Simulation summary

## YbTiWO6 (P4mm)
r2SCAN results
remark: doubtful: it includes the strain energy of another functional's geometry
formation energy: -2.95 eV per atom

## PtNiGeSi (Pmn21)
PBEsol results
formation energy: -0.54 eV per atom

## cubic cadmium hafnate
PBEsol results
formation energy: -2.27 eV per atom

## Ga3PAs2 (Pmm2)
PET-OMAD-S (machine-learned potential) results
formation energy: -0.34 eV per atom

## Ru4Rh2CoIrAl8 (Cmmm)
SevenNet-l3i5 (machine-learned potential) results
formation energy: -0.85 eV per atom

## LiCuAsCl (Pmmn)
PBEsol results
formation energy: -0.71 eV per atom

## AlB2N2Sb (Cm)
PBEsol results
formation energy: -0.47 eV per atom

## Zn2FeO3F (R-3c)
PBE+U results
formation energy: -1.73 eV per atom

## HfSnTi2O8 (P2)
r2SCAN results
remark: doubtful: it includes the strain energy of another functional's geometry
formation energy: -3.09 eV per atom

## gold(I) chloride (AuCl) (I4/mmm)
PET-MAD-S 1.6 (machine-learned potential) results
remark: doubtful: it includes the strain energy of another functional's geometry
formation energy: -0.01 eV per atom
experiment: AuCl (I41/amd): formation enthalpy -35 kJ/mol (298 K)

## hexagonal Ni2In
PBE results
formation energy: -0.01 eV per atom

## IrNi3Sn4 (R3m)
LDA results
formation energy: -0.17 eV per atom

## Sr2PbNbO6 (I4/m)
r2SCAN results
formation energy: -2.59 eV per atom

## Tb2Fe17C3 (R-3m)
PBE results
formation energy: -0.08 eV per atom

## NbWO5 (I4mm)
r2SCAN+rVV10 results
remark: doubtful: it includes the strain energy of another functional's geometry
formation energy: -2.38 eV per atom

## CaZrTe3 (P6_3/mmc)
PBEsol results
remark: doubtful: it includes the strain energy of another functional's geometry
formation energy: -0.88 eV per atom